DFT results

Within r²SCAN+rVV10 on r²SCAN geometries, an Al atom dissolved interstitially in amorphous Ga2O3 (E_F at midgap) (remark: not checked against measurements; a learned potential made the glass) is found to have a minimum-energy charge state q of 3 e.
A Zn atom (neighbours O at 2.02, 2.03, 2.10, 2.16 and 2.42 Å; H at 1.74 Å; nearest metal Zn at 2.98 Å; 1.74 Å from the defect) at interstitial H (charge 0; as H on metal; nearest metals Zn at 1.7 Å, In at 2.7 Å, In at 2.9 Å, Zn at 2.9 Å and In at 3.5 Å) in a-In–Ga–Zn–O with cation ratio In:Ga:Zn = 5:1:3 was studied in LAK on r²SCAN geometries (remark: a learned potential made the glass; the structure isn't a minimum in HSE06; the isotropic part lacks core polarization; this form is never the stable one in HSE06), where its zinc-67 isotropic hyperfine constant equals -13.2 MHz, its ⁶⁷Zn HFC tensor principal value of least magnitude equals 7.0 MHz, its intermediate-magnitude principal value of the ⁶⁷Zn hyperfine tensor equals -16.0 MHz and its largest-magnitude ⁶⁷Zn A-tensor principal component equals -30.8 MHz.
La–Ti co-doped polar o-phase HfO2 (Pca2_1) with La on 12.5% and Ti on 6.25% of cation sites, compensated by vacancies on 3.12% of O sites (relaxed lattice parameters and positions (zero stress), one Hf26La4Ti2O62 SQS, no configurational averaging) was studied in HSE06 (remark: the polar phase is strongly distorted), where its average low-frequency dielectric constant at constant strain equals 24.9, its static dielectric constant along the long a axis at fixed strain equals 20.7, its clamped static relative permittivity along b equals 26.4 and its static dielectric constant along the polar c axis at fixed strain equals 27.6.
the reaction RuH2* → RuH* + H* on Ru/Si-terminated CsCl-type RuSi(110) was studied in harmonic transition-state theory on RPBE//rev-vdW-DF2, where its log10 of the rate constant of the forward reaction in s⁻¹ at 200 °C equals 7.9, its log10 of the rate constant of the forward reaction in s⁻¹ at 300 °C equals 8.9, its log10 of the rate constant of the forward reaction in s⁻¹ at 400 °C equals 9.5 and its 300 °C reverse rate constant per site at unit coverages, log10(k/s⁻¹) equals 11.8.
Y_Si in alpha-quartz silicon(IV) oxide (charge 0, spin 1/2, about C1 symmetry, nucleus: Si with 4 O at 1.60 to 1.61 Å, 3.53 Å from the atom with the most spin) was studied in HSE06, where its atomic spin population (Voronoi partitioning) equals 0.000 electrons.
Within RPBE, the clean ZrN(100) surface with an adsorbed Ir_3 cluster (lowest total energy among the structures sampled, no cluster-surface reaction) (remark: the same calculation in r2SCAN+rVV10 missed its lab check; the program warned about an electronic state) is found to have an E_b/n relative to isolated adatoms (positive = attractive) of 0.56 eV, a ΔE for detaching one adatom to infinite separation on the surface of 1.12 eV, a formation energy per atom relative to the bulk metal of 1.14 eV and an average binding energy per atom of the supported cluster, free-atom reference (positive = bound) of 5.39 eV.
Lu,Ta-codoped polar orthorhombic HfO2 (Pca2₁) with 3.12% Lu and 3.12% Ta on the cation sites (mechanically free, single SQS configuration Hf30LuTaO64, uniform polarization flip, spacer layers turn polar and polar layers turn into spacers) was studied in r²SCAN (remark: the same calculation in r2SCAN+rVV10 missed its lab check; another path to the same state is lower; real films switch at far lower fields), where its intrinsic E_c from the steepest slope of the path (forward) equals 18.6 MV/cm and its intrinsic switching field from the maximum slope of the energy path, backward equals 17.6 MV/cm.
Within r²SCAN, Cl substituting for Sc at the Al3Sc(111)/Ti-terminated TiN(111) coincidence interface (areal solute density 1/0.87 nm⁻², commensurate 1:4 surface cells, θ = 0°, ε(TiN) = -3.4%, -3.4%) (remark: this method missed its lab check; an idealized interface, with no sites tried inside the TiN; the conductor would break within itself first) is found to have a solute-induced change in the work of separation per solute atom in the Rice-Wang model, solute on the TiN side after fracture (negative = embrittling) of -2.27 eV and a solute-induced change in the work of separation per unit area, with the solute left on the TiN fracture surface of -0.42 J m⁻².
Within r²SCAN, Si on Hf's site next to a vacancy of O in HfZrO4 (Pc) (an ordered alloy, in its lowest form at each charge) (remark: not checked against measurements) is found to have a (0/-) thermodynamic transition level above the valence band edge of 3.85 eV, a pressure coefficient of the (0/-1) transition level relative to the valence band maximum of -15 meV/GPa and a d(E_C − E_T)/dp, 0/-1 level of 28 meV/GPa.
Within B3LYP-D4/C-PCM, the first transition state in the aqueous cleavage of the B-N bond of B(OH)2-NHB(NH2)2 (a cluster model of boron nitride) by acid hydrolysis with H3O⁺ (3 further explicit waters, etchant at 1 mol/L, associative path; at this point: B-O forms) is found to have a d(B–N) for the bond to the leaving group of 1.557 Å, a magnitude of the imaginary vibrational frequency of 172 cm^-1, a bond-forming B–O distance of 2.070 Å and an entering group–reaction centre–leaving group angle of 93 °.
Within ωB97M-V/C-PCM//B3LYP-D4, aqueous-phase scission of the gallium–oxygen bond in Ga(OH)F(H2O)-OGa(OH)2(H2O) (a molecular model for Ga2O3) by the OH⁻ ion (3 extra explicit H2O, [etchant] = 1 M, hydrolysis pathway) (remark: this method missed its lab check; the change with temperature is unreliable; the metal has fewer neighbors than in many solids, so may react far more easily than its film; the metal may hold too few waters; ωB97M-V's barriers on metals are below measured ones; forms with a further bridge, which can be much lower, were left out) is found to have a log10(k_Eyring/s⁻¹) per bond at 80 °C with 1 mol/L etchant of 9.7.
An O atom (bonded to 1 In, 1 Ga and 1 Zn; 2.47 Å from the defect) at an O vacancy holding two H (charge 0; as two H on metals; the missing O was bonded to 2 In, 1 Ga and 1 Zn; nearest metals Zn at 2.0 Å, Ga at 2.4 Å, In at 2.5 Å, In at 2.5 Å and Ga at 3.3 Å) in low-density amorphous InGaZnO4 (4.75 g/cm³) was studied in r²SCAN (remark: not checked against measurements; a learned potential made the glass; with the core hole its sign may differ), where its initial-state chemical shift of the O 1s binding energy from its mean in the defect-free film equals -0.46 eV and its initial-state ΔBE(O 1s) vs. the same atom without the defect equals 0.12 eV.